Simulation summary

Formula, Symmetry, System, Method, Remark, Result
MgCr2O4, I41/amd, "Zn substituting for Mg, 1 in 4", r2SCAN, -, net spin moment of the cell 0.000 μB; largest spin moment on one atom 2.835 μB
rhombohedral ordered Zn₀.₇₅Cd₀.₂₅Cl₂, No. 166, "neutral chlorine vacancy (V(Cl)) (next to 1 Cd and 2 Zn), supercell of 24 atoms", PBEsol+D3(BJ), "doubtful: the moment doesn't fit the electron count, so bands are partly filled on this k-mesh", net spin moment of the cell 0.778 μB; largest spin moment on one atom 0.169 μB
TaSbO5, Pm, "Zr substituting for Sb, 1 in 4", PBE, doubtful, net spin moment of the cell 0.305 μB; largest spin moment on one atom 0.029 μB
monoclinic ordered Ge₁.₅Si₁.₅N₄, No. 6, "aluminum dopant on a germanium site (Al(Ge)) (site 2 of 3), site fraction 1/6", PBEsol, doubtful, net spin moment of the cell 0.355 μB; largest spin moment on one atom 0.102 μB
rhombohedral ordered Ge₀.₅Si₂.₅N₄, No. 166, "indium dopant on a germanium site (In(Ge)), site fraction 1/4", LDA, doubtful, net spin moment of the cell 0.000 μB; largest spin moment on one atom 0.000 μB
trigonal Hf₃S₄Se₂, No. 164, "arsenic dopant on a sulfur site (As(S)) (site 1 of 2), As doping level: 25%", rSCAN, doubtful, net spin moment of the cell 0.060 μB; largest spin moment on one atom 0.018 μB
hexagonal lithium phosphide, -, "selenium dopant on a phosphorus site (Se(P)), site fraction 1/6", PBE+D3(BJ), "doubtful: the moment doesn't fit the electron count, so bands are partly filled on this k-mesh", net spin moment of the cell 0.852 μB; largest spin moment on one atom 0.015 μB
C (carbon), -, "substitutional phosphorus (P(C)) in a sheet, P doping level: 3.12%", PBE, -, net spin moment of the cell 1 μB; largest spin moment on one atom 0.056 μB
trigonal Na₂PdC₂, No. 164, "boron dopant on a carbon site (B(C)), ε_biaxial = -1.2%, strain plane (0001) in the ordered-cell basis, B doping level 16.7%", AM05, doubtful, net spin moment of the cell 0.235 μB; largest spin moment on one atom 0.054 μB
rhombohedral MgAl₂O₄ (magnesium aluminate), No. 160, "tin dopant on an aluminum site (Sn(Al)) (4-fold site), site fraction 1/8", PBEsol, doubtful, net spin moment of the cell 0.440 μB; largest spin moment on one atom 0.130 μB
orthorhombic VW₂NbS₈, No. 25, "neutral sulfur vacancy (Vac(S)) (site 4 of 4), supercell of 24 atoms", HSE06, doubtful, net spin moment of the cell 1.918 μB
Hf3S5Se, P3m1, "Sb substituting for S (site 5 of 5), 1 in 20", PBE+D3(BJ), "doubtful: the moment doesn't fit the electron count, so bands are partly filled on this k-mesh", net spin moment of the cell 0.556 μB; largest spin moment on one atom 0.129 μB
rhombohedral ordered NaTa₀.₅Nb₀.₅O₃, No. 146, "hafnium dopant on a tantalum site (Hf(Ta)), site fraction 1/4", PBEsol, -, net spin moment of the cell 0.999 μB; largest spin moment on one atom 0.095 μB
monoclinic ordered Ge₀.₂₅Si₀.₇₅O₂, No. 10, "nitrogen dopant on an oxygen site (N(O)) (site 3 of 4), site fraction 1/32", r2SCAN, -, net spin moment of the cell 1 μB; largest spin moment on one atom 0.602 μB
Sb2SeTe2, -, "neutral Sb vacancy in a sheet, 35-atom cell", PBE+D3(BJ), "doubtful: the moment doesn't fit the electron count, so bands are partly filled on this k-mesh", net spin moment of the cell 0.702 μB; largest spin moment on one atom 0.090 μB
LiH2N, Fddd, "Si substituting for N, 12.5% Si", PBEsol+D3(BJ), -, net spin moment of the cell 1 μB; largest spin moment on one atom 0.243 μB
hexagonal TiSiC₂, No. 186, "neutral interstitial hydrogen atom (Hᵢ), supercell of 32 atoms", HSE06, doubtful, net spin moment of the cell 0.500 μB; largest spin moment on one atom 0.059 μB
Sn3GeO8, Immm, "Ga substituting for Sn (site 2 of 2), 1 in 6", HSE06+D3(BJ), doubtful, net spin moment of the cell 0.989 μB
Al6InGeP6As2, P1, middle pair, PBE0, doubtful, net spin moment of the cell 0.002 μB
Mg2Zn5O7, R3m, "Ag substituting for Zn (site 5 of 5), 1 in 15", AM05, "doubtful: the moment doesn't fit the electron count, so bands are partly filled on this k-mesh", net spin moment of the cell 0.729 μB; largest spin moment on one atom 0.188 μB
monoclinic In₂Al₅P₇, No. 8, "neutral indium vacancy (V(In)) (site 1 of 2), supercell of 42 atoms", AM05, "doubtful: the moment doesn't fit the electron count, so bands are partly filled on this k-mesh", net spin moment of the cell 1.217 μB; largest spin moment on one atom 0.171 μB
trigonal ordered Cd₀.₅Mg₀.₅S, No. 156, "neutral cadmium vacancy (V(Cd)), supercell of 36 atoms", PBE+D3(BJ), -, net spin moment of the cell 1.988 μB; largest spin moment on one atom 0.219 μB
rhombohedral ZnSnO₃ (zinc metastannate), No. 155, "indium dopant on a tin site (In(Sn)), site fraction 1/8", LDA, doubtful, net spin moment of the cell 0.442 μB; largest spin moment on one atom 0.048 μB
trigonal ordered In₀.₇₅Ga₀.₂₅Se₀.₇₅S₀.₂₅, No. 156, "nitrogen dopant on a sulfur site (N(S)), ε_biaxial = -3%, strain plane (0001) in the ordered-cell basis, doping level 1/4", PBE+D3(BJ), "doubtful: the moment doesn't fit the electron count, so bands are partly filled on this k-mesh", net spin moment of the cell 0.556 μB; largest spin moment on one atom 0.171 μB